{"compound": "H6IrLiMn", "space_group": "No. 216", "method": "DFT-r2SCAN", "cell volume per atom [Å3/atom]": 8.0}
{"compound": "Ga2Mg2Te5", "space_group": "No. 164", "method": "r2SCAN+rVV10", "cell volume per atom [Å3/atom]": 29.7}
{"compound": "NbRh6Sn", "space_group": "P4/mmm", "method": "DFT-r2SCAN", "cell volume per atom [Å3/atom]": 14.8}
{"compound": "Cu5Pt2", "space_group": "No. 15", "method": "DFT-r2SCAN", "cell volume per atom [Å3/atom]": 12.7}
{"compound": "Cs2KCmCl6", "space_group": "No. 225", "method": "r2SCAN+rVV10", "cell volume per atom [Å3/atom]": 35.1}
{"compound": "C3Ga3Mo2Sc4", "space_group": "No. 15", "method": "DFT-r2SCAN", "cell volume per atom [Å3/atom]": 15.2}
{"compound": "BaGaSb", "space_group": "No. 156", "method": "r2SCAN+rVV10", "cell volume per atom [Å3/atom]": 31.8}
{"compound": "As3Ba", "space_group": "No. 12", "method": "r2SCAN+rVV10", "cell volume per atom [Å3/atom]": 27.4}